First-principles data

| formula | space group | system | method | result |
|---|---|---|---|---|
| Bi2Te3O12 | P-3m1 | - | r2SCAN | net spin moment 0.00 Bohr magnetons per atom |
| lithium niobite | P63/mmc | hydrogen interstitial | the study of a defect in HSE06 (with r2SCAN's lattice and size correction) | donor level below the CBM (HSE06) 0.84 eV; acceptor transition level of the defect above the valence band maximum (HSE06) 1.97 eV; HSE06-calculated depth ΔE of the deepest defect level from the closer of Ec and Ev 0.84 eV; HSE06 defect formation energy of interstitial hydrogen in the +1 charge state (Fermi level at the VBM, H2 gas reservoir) 1.81 eV |
| ScTi2Ir3 | C2/m | (11-2) surface | PBEsol | γ_surf 1.76 J/m² |
| K2Cu6P5 | I4/mmm | - | r2SCAN | net spin moment 0.00 Bohr magnetons per atom |
| Be2Al3As3Te2 | Imm2 | (100) surface | r2SCAN | NH3 adsorption energy ΔE_ads in the molecular state from r2SCAN -1.64 eV |
| HfGe4O10 | Pnnm | - | r2SCAN | average volume per atom 9.9 Å^3/atom |
| SrTa2N4 | Cmcm | - | r2SCAN+rVV10 | net spin moment 0.00 Bohr magnetons per atom |
| Be2BPN4 | Pmn21 | - | r2SCAN+rVV10 | calculated density 3.34 g/cm3; crystal binding energy relative to isolated atoms 5.82 eV atom⁻¹ |
| NaSr3GaAs2Te2 | P21/c | - | HSE06 | theoretical E_gap 1.82 eV |
| sulvanite Cu3VS4 | - | - | r2SCAN | bulk modulus B0 47 GPa |
| La2(O2)3 | R-3c | - | r2SCAN | net spin moment 0.00 Bohr magnetons per atom |
| DyPaO4 | P4/mmm | - | a search for hops corrected in HSE06 (with a learned potential, which alone relaxed some or all structures) | HSE06 migration barrier of interstitial Cu along the lowest-energy path 2.22 eV |